Calculated properties

We ran MS-PBEl on Ni3Si4 in C2/m, #12 and found that its density of states N(E) averaged over approximately EF ± 0.2 eV is 0.324 states/eV per atom.
We ran DFT-PBEsol on Ba4PtAg2(110) in C2/m, #12 (4.5 Å film) and found that its density of states N(E) averaged over approximately EF ± 0.2 eV is 0.888 states/eV per atom.
When Co4Pt5Cu in P4/mmm, #123 is calculated with DFT-HSE06, the density of states N(E) averaged over approximately EF ± 0.2 eV is 0.406 states/eV per atom, the spin polarization P close to the Fermi level is -42.41 % and the largest atomic spin magnetic moment is 2.407 μ_B.
We ran DFT-PBEsol on Mg2Pd2In3(100) in C2/m, #12 (13.7 Å film) (remark: doubtful) and found that its density of states N(E) averaged over approximately EF ± 0.2 eV is 0.467 states/eV per atom.
When a film, in (001) orientation, of AgNiO2 (about 7 Å thick (on the ordered crystal's own axes)) is calculated with DFT-PBEsol, the density of states N(E) averaged over approximately EF ± 0.2 eV is 0.312 states/eV per atom, the spin polarization P close to the Fermi level is 23.40 % and the largest atomic spin magnetic moment is 0.664 μ_B.
We ran optB88-vdW on Ta3V3Rh2(10-10) in R32, #155 (10.0 Å film) and found that its density of states N(E) averaged over approximately EF ± 0.2 eV is 1.188 states/eV per atom.
When the (10-10) surface of CuAuO2 in P63/mmc (10.3 Å film) is calculated with DFT-r2SCAN, the density of states N(E) averaged over approximately EF ± 0.2 eV is 0.442 states/eV per atom, the spin polarization P close to the Fermi level is -3.84 % and the largest atomic spin magnetic moment is 0.051 μ_B.
We ran SG4 on TaNbInC(11-20) in P-6m2, #187 (6.3 Å film) and found that its density of states N(E) averaged over approximately EF ± 0.2 eV is 0.575 states/eV per atom.
We ran r2SCAN+SOC on NbGa(001) in I41/amd, #141 (14.8 Å film) and found that its density of states N(E) averaged over approximately EF ± 0.2 eV is 0.613 states/eV per atom.
We ran DFT-PBEsol on Y2InN(001) in Cmcm, #63 (7.2 Å film) and found that its density of states N(E) averaged over approximately EF ± 0.2 eV is 0.602 states/eV per atom.
We ran r2SCAN+SOC on Li2CuSn2(101) in I41/amd, #141 (8.6 Å film) and found that its density of states N(E) averaged over approximately EF ± 0.2 eV is 0.313 states/eV per atom.
We ran HSE03 on CaMgAl(10-10) in P-62m, #189 (6.8 Å film) (remark: doubtful) and found that its density of states N(E) averaged over approximately EF ± 0.2 eV is 0.698 states/eV per atom.